Within HSE06-D3(BJ)//r²SCAN+rVV10 with a ωB97M-V cluster correction, the reaction O-Sn(tBu)(NMe2)2* + H2O → O-Sn(tBu)(NMe2)(OH)* + HNMe2 (co-reactant's ligand exchange; following O-H* + Sn(tBu)(NMe2)3 → O-Sn(tBu)(NMe2)2* + HNMe2; the grafted Sn is bonded to one O of the surface) on (101) face of α-cristobalite (SiO2) bearing 4.9 single silanols (≡Si–OH) per square nanometre (1.63 nm² cell) (remark: r2SCAN+rVV10 missed its lab check on barriers) is found to have an activation barrier (from the adsorbed state) of 0.33 eV, a transition-state energy (relative to the separated reactants) of -0.34 eV, a reverse barrier (from the adsorbed products) of 0.30 eV and an overall barrier (largest rise from any state to a later one, desorption included) of 0.60 eV.